DFT results

CoSb2-type IrN2, +0.75% uniaxial strain along [100] by HSE06 hybrid DFT -> longest distance from N to its first shell of neighbours 1.416 Å, mean transverse strain -0.135 %
InAl2NAs2 (space group No. 44), -2.25% biaxial strain in the (100) plane by HSE06 hybrid DFT -> longest distance from N to its first shell of neighbours 1.849 Å, strain normal to the (100) plane 1.614 %
CN (space group No. 58), +0.8% biaxial strain in the (010) plane by r2SCAN meta-GGA -> longest distance from N to its first shell of neighbours 1.485 Å, strain normal to the (010) plane -0.427 %
InAlN2 (space group Pmn21), -1.6% uniaxial strain along [010] by r2SCAN meta-GGA -> longest distance from N to its first shell of neighbours 2.166 Å, mean transverse strain 0.513 %
ScInN2 (space group No. 12), +2.4% uniaxial strain along [001] by r2SCAN meta-GGA -> longest distance from N to its first shell of neighbours 2.406 Å, mean transverse strain -0.542 %
In4Al2NSbAs4 (space group No. 6), +1.5% uniaxial strain along [100] by r2SCAN meta-GGA -> longest distance from N to its first shell of neighbours 2.336 Å, mean transverse strain -0.406 %
GaAlB2N4 (space group No. 8), -0.8% biaxial strain in the (100) plane by r2SCAN meta-GGA -> longest distance from N to its first shell of neighbours 1.898 Å, strain normal to the (100) plane 0.369 %